DFT results

Within PBEsol, Be2ZnHgS4 (P-42m) (+0.5% biaxial strain in the (001) plane) (remark: without LO-TO splitting) is found to have a highest phonon wavenumber at q = 0 (without LO–TO splitting) of 534 1/cm.
Within r2SCAN, KBe2BO3F2 (R32) ((10-10)-plane biaxial strain: -1.5%) (remark: without LO-TO splitting) is found to have a highest phonon wavenumber at q = 0 (without LO–TO splitting) of 1331 1/cm.
Within PBEsol, RbKAuAs (P21/m) (remark: without LO-TO splitting) is found to have a highest phonon wavenumber at q = 0 (without LO–TO splitting) of 212 1/cm.
Within r2SCAN, Sn2HfSiO8 (C2/m) (remark: without LO-TO splitting) is found to have a highest phonon wavenumber at q = 0 (without LO–TO splitting) of 814 1/cm.
Within r2SCAN, AlInAsBi (Pmm2) (at the lattice parameters of AlInSbBi) (remark: without LO-TO splitting) is found to have a highest phonon wavenumber at q = 0 (without LO–TO splitting) of 279 1/cm.
WMo2S2Se4 (Cm) (-1.2% strain applied along the [010] axis) was studied in r2SCAN+D3(BJ) (remark: without LO-TO splitting), where its highest phonon wavenumber at q = 0 (without LO–TO splitting) equals 417 1/cm.
Within r2SCAN, MgHgSn2P4 (magnesium mercury tin phosphide) (I-4) (+0.8% strain applied along the [001] axis) (remark: without LO-TO splitting) is found to have a highest phonon wavenumber at q = 0 (without LO–TO splitting) of 365 1/cm.
Within PBEsol, NaLi2Bi (R3m) (remark: without LO-TO splitting) is found to have a highest phonon wavenumber at q = 0 (without LO–TO splitting) of 371 1/cm.
Within HSE06, TaCo2B2 (tantalum cobalt boride) (I4/mmm) ((110)-plane biaxial strain: -0.75%) (remark: without LO-TO splitting) is found to have a highest phonon wavenumber at q = 0 (without LO–TO splitting) of 678 1/cm.
intermetallic Nb2MoCo (P4/mmm) (+3.6% strain applied along the [001] axis) was studied in PBEsol (remark: without LO-TO splitting), where its highest phonon wavenumber at q = 0 (without LO–TO splitting) equals 234 1/cm.
Within PET-OMAD-S (machine-learned potential), Ba2Sr2Cd4Si3Ge (I4mm) (at the lattice parameters of Ba2Sr2Mg4Si3Ge) (remark: without LO-TO splitting) is found to have a highest phonon wavenumber at q = 0 (without LO–TO splitting) of 230 1/cm.
Sn2GeSi2 (R-3m) (+0.8% biaxial strain in the (0001) plane) was studied in r2SCAN (remark: without LO-TO splitting), where its highest phonon wavenumber at q = 0 (without LO–TO splitting) equals 401 1/cm.
Within PBEsol, ZrIrAgAl (F-43m) (remark: without LO-TO splitting) is found to have a highest phonon wavenumber at q = 0 (without LO–TO splitting) of 243 1/cm.
GaAl3PAs3 (Amm2) ((001)-plane biaxial strain: -1.5%) was studied in r2SCAN (remark: without LO-TO splitting), where its highest phonon wavenumber at q = 0 (without LO–TO splitting) equals 418 1/cm.
BaSrCdF6 (Imm2) was studied in PET-MAD-S 1.6 (machine-learned potential) (remark: without LO-TO splitting), where its highest phonon wavenumber at q = 0 (without LO–TO splitting) equals 351 1/cm.
YTiIrZn (F-43m) was studied in MACE-MPA-0 (machine-learned potential) (remark: without LO-TO splitting), where its highest phonon wavenumber at q = 0 (without LO–TO splitting) equals 192 1/cm.